Simulation summary

Compound; System; Method; Remark; Result
W at the Σ9 symmetric tilt boundary with GB plane (221) and tilt axis [11̄0] in bcc Mo; 0.89 nm² per solute atom; DFT (r2SCAN); only its sign was checked against measurements; "Rice-Wang strengthening energy per solute atom (positive = strengthening, negative = embrittling), solute in its most stable site on either fracture surface 0.01 eV; change in ideal work of separation per area, solute in its most stable free-surface site on either side 0.00 J/m2"
Ti-segregated Cu(001)/TiN(001) coincidence interface; one solute per 0.83 nm² of interface, lattice-matched at 13:9 surface cells with a 33.7° twist, mismatch strain of 1.5% and 1.5% taken up by TiN; DFT (PBEsol); "the same calculation in r2SCAN missed its lab check; an idealized interface, with no sites tried inside the TiN"; solute-induced change in the work of separation per solute atom in the Rice-Wang model, solute on the TiN side after fracture (negative = embrittling) 3.49 eV